Computed values

GGA-PBEsol gives ScTiCo8Au2 (P-4m2, no. 115) a DOS within ~0.4 eV of E_F of 1.248 states/eV per atom, a spin polarisation in the vicinity of the Fermi level of -64.66 %, a highest spin magnetic moment among all atomic sites of 1.443 μB and an alloy formation enthalpy from the F-43m parent compounds TiCo4Au and ScCo4Au of 1.259 meV atom⁻¹.
r2SCAN+SOC gives the point defect Ca_Sr in SrZn2Al6 (P4/mmm, no. 123) (1 of 4 replaced) (remark: doubtful) a DOS within ~0.4 eV of E_F of 0.376 states/eV per atom.
r2SCAN+D3(BJ) gives the point defect Si_V (12-fold site) in V5Se4 (I4/m, no. 87) (doped with 6.67% silicon) a DOS within ~0.4 eV of E_F of 0.559 states/eV per atom.
r2SCAN+SOC predicts that the point defect Cd_Ca in CaFePN (P4/nmm, no. 129) (1 of 8 replaced) has a DOS within ~0.4 eV of E_F of 0.344 states/eV per atom.
r²SCAN predicts that the neutral point defect Rh_Zn in Ca2Rh3Zn (R-3m, no. 166) (supercell of 24 atoms) has a DOS within ~0.4 eV of E_F of 0.695 states/eV per atom.
v2-sregTM predicts that the neutral point defect Mg_Pt (next to 5 Mg and 4 Zr) in Mg3ZrPt2 (Pmc2_1, no. 26) (supercell of 24 atoms) has a DOS within ~0.4 eV of E_F of 0.529 states/eV per atom.
HISS predicts that Co substituting for Fe in fcc Fe (Fm-3m) (6.25% Co) (remark: doubtful: the run may have ended in a false, metastable or unconverged electronic or spin state) has a DOS within ~0.4 eV of E_F of 0.476 states/eV per atom, a spin polarisation in the vicinity of the Fermi level of -51.77 %, a total spin moment per cell of 48.54 μB and a highest spin magnetic moment among all atomic sites of 3.252 μB.
GGA-PBEsol predicts that Pt3Pd3Ge2Si (P3, no. 143) has a DOS within ~0.4 eV of E_F of 0.207 states/eV per atom.
HSE gives Sr2IrN2 (I4/mmm, no. 139) a DOS within ~0.4 eV of E_F of 0.470 states/eV per atom.
HSE12s predicts that TaCo3Al2 (P4/mmm, no. 123) has a DOS within ~0.4 eV of E_F of 0.341 states/eV per atom.
GGA-PBEsol predicts that NiPd4Ag3 (Fmmm, no. 69) has a DOS within ~0.4 eV of E_F of 0.994 states/eV per atom, a spin polarisation in the vicinity of the Fermi level of -28.79 %, a highest spin magnetic moment among all atomic sites of 0.647 μB and an alloy formation enthalpy from the Fmmm parent compounds Pd5Ag3 and Ni5Ag3 of 5.215 meV atom⁻¹.
HSE predicts that Mn3FeSi4 (R3, no. 146) has a DOS within ~0.4 eV of E_F of 0.280 states/eV per atom, a spin polarisation in the vicinity of the Fermi level of -14.73 % and a highest spin magnetic moment among all atomic sites of 2.811 μB.
GGA-PBEsol predicts that the point defect Co_Ni (site 2 of 5) in NbMoNi14 (P4/mmm, no. 123) (1 of 28 replaced) has a DOS within ~0.4 eV of E_F of 1.291 states/eV per atom, a spin polarisation in the vicinity of the Fermi level of -27.78 %, a total spin moment per cell of 6.372 μB and a highest spin magnetic moment among all atomic sites of 1.892 μB.
SCAN predicts that IrCo2Al4 (Cmmm, no. 65) has a DOS within ~0.4 eV of E_F of 0.424 states/eV per atom.
r2SCAN-L predicts that the neutral point defect Ca_i in Ca3LaAu4 (Im-3m, no. 229) (supercell of 32 atoms) has a DOS within ~0.4 eV of E_F of 0.672 states/eV per atom.
r²SCAN predicts that the neutral point defect Va_Co in Sc2Co2Si (C2/m, no. 12) (supercell of 35 atoms) has a DOS within ~0.4 eV of E_F of 0.873 states/eV per atom.
r²SCAN gives H substituting for N (site 2 of 4) in Ti7NbN8 (R-3m) (12.5% H) a DOS within ~0.4 eV of E_F of 0.382 states/eV per atom.
r²SCAN predicts that the neutral point defect Va_Si (next to 1 Nb, 4 Si and 3 Ti) in TiNbSi4 (C2/m, no. 12) (supercell of 36 atoms) has a DOS within ~0.4 eV of E_F of 0.320 states/eV per atom.
r²SCAN gives ZrPt6Ag (P4/mmm, no. 123) a DOS within ~0.4 eV of E_F of 0.769 states/eV per atom.
HSE gives the neutral point defect Va_Ca in Ca2Ir4ZnGe3 (P-4m2, no. 115) (supercell of 30 atoms) a DOS within ~0.4 eV of E_F of 0.267 states/eV per atom.
r2SCAN+SOC predicts that the neutral point defect Zn_Ca (12-fold site) in Ca2Ag5Zn2 (P4/mmm, no. 123) (supercell of 36 atoms) has a DOS within ~0.4 eV of E_F of 0.354 states/eV per atom.
r²SCAN predicts that La substituting for Sr in infinite-layer SrCuO2 (P4/mmm) (1 in 8) has a DOS within ~0.4 eV of E_F of 0.166 states/eV per atom.
r²SCAN gives the neutral point defect Va_Ca in Ca6Mg2N (Fm-3m, no. 225) (supercell of 36 atoms) a DOS within ~0.4 eV of E_F of 0.756 states/eV per atom.
HSE12 predicts that Pt3Pd13 (Amm2, no. 38) has a DOS within ~0.4 eV of E_F of 1.104 states/eV per atom.